Computed values

| crystal | symmetry | system | method | remark | formation energy [eV] |
|---|---|---|---|---|---|
| zinc-blende GaP | F-43m | neutral H interstitial, 32-atom cell, Ga-rich | LDA | doubtful: it includes the strain energy of another functional's geometry | 1.70 |
| hexagonal zinc sulfide | - | neutral S vacancy, Zn-rich case, periodic cell with 36 atoms | PBE+D4 | doubtful: it includes the strain energy of another functional's geometry | 1.93 |
| ordered Si0.5Ge0.25Sn0.25 | P3m1 | neutral H interstitial, relative to the pure elements, supercell of 32 atoms | TPSS | doubtful: it includes the strain energy of another functional's geometry | 0.84 |
| SrTiO3 | P4mm | neutral Li interstitial, 40-atom cell, from the pure elements | PBE | - | 0.80 |
| CuZn2InSe4 | I-42m | neutral In vacancy, relative to the pure elements, supercell of 32 atoms | MACE-MPA-0 (machine-learned potential) | - | 2.72 |
| YNbSi4 | Amm2 | neutral Nb vacancy, relative to the pure elements, supercell of 30 atoms | PBEsol | - | 2.81 |
| Au5CuSn6 | P-3m1 | neutral Sn vacancy (site 1 of 3), 36-atom cell, from the pure elements | r2SCAN+rVV10 | doubtful | 1.25 |
| ordered Cd0.75Zn0.25S | P-42m | neutral S vacancy, -0.5% biaxial (001) strain, 32-atom supercell, elemental reference states | PBE | doubtful: it includes the strain energy of another functional's geometry | 1.82 |
| In2NAs | R3m | neutral interstitial As, relative to the pure elements, supercell of 28 atoms | PBE | - | 1.16 |
| Li2AuP | P-3m1 | neutral antisite Au on the P sublattice, +1.2% biaxial strain in the (0001) plane of the ordered structure, 72-atom supercell, referenced to the pure elements | PET-OMat-S (machine-learned potential) | - | 1.20 |
| ordered Bi2Se0.5Te2.5 | - | neutral Bi vacancy (next to 2 Se and 4 Te) in a sheet, relative to the pure elements, supercell of 20 atoms | PET-OMat-S (machine-learned potential) | doubtful: the cell, or its vacuum, may be too small for this result | 1.57 |
| ordered Hf0.25Zr0.75O2 | P-42m | neutral interstitial Zr, relative to the pure elements, supercell of 24 atoms | MACE-MPA-0 (machine-learned potential) | - | 4.53 |
| In2GaAlAs4 | Pmm2 | neutral In-on-Al antisite, 32-atom cell, from the pure elements | LDA | doubtful: it includes the strain energy of another functional's geometry | 0.31 |
| cubic strontium fluoride | - | neutral F vacancy, F-rich case, periodic cell with 24 atoms | PBEsol | - | 6.54 |
| ordered W0.75Mo0.25Se1.75Te0.25 | P3m1 | neutral antisite Mo on the Se sublattice (site 5 of 7), relative to the pure elements, supercell of 36 atoms | PET-OMat-S (machine-learned potential) | doubtful: it includes the strain energy of another functional's geometry | 4.49 |
| TlSe-type thallium indium diselenide | - | neutral antisite Tl on the In sublattice, relative to the pure elements, supercell of 32 atoms | PET-MAD-S 1.6 (machine-learned potential) | - | 1.13 |
| ordered Ge1.5Si1.5N4 | Imm2 | neutral Si vacancy (4-fold site), relative to the pure elements, supercell of 28 atoms | PBE | - | 8.52 |
| Ga3P2As | Imm2 | neutral Ga-on-As antisite, 30-atom cell, from the pure elements | MACE-MPA-0 (machine-learned potential) | - | 1.32 |
| ordered Hf0.5Zr0.5W2 | F-43m | neutral antisite Zr on the Hf sublattice, relative to the pure elements, supercell of 24 atoms | SevenNet-0 (machine-learned potential) | - | 0.11 |
| rutile-type ruthenium dioxide | - | neutral C interstitial, O-rich case, periodic cell with 24 atoms | LDA | doubtful: it includes the strain energy of another functional's geometry | 3.30 |
| Na2Cu4S3 | C2/m | neutral Na vacancy (13-fold site), relative to the pure elements, supercell of 36 atoms | PBEsol | doubtful: it relaxed to a cell whose proportions differ from the given one's by over 8% | 1.66 |
| RuPdZnPb | P4mm | neutral Pb-on-Ru antisite, 32-atom cell, from the pure elements | r2SCAN | doubtful: it includes the strain energy of another functional's geometry | 1.79 |
| TiTaSi2 | P-6m2 | neutral Ta vacancy, relative to the pure elements, supercell of 36 atoms | PBEsol | doubtful | 2.08 |
| ordered Ga0.5Al0.5P0.875As0.125 | P3m1 | neutral antisite Ga on the Al sublattice (site 1 of 4), relative to the pure elements, supercell of 48 atoms | PBEsol | doubtful | 0.36 |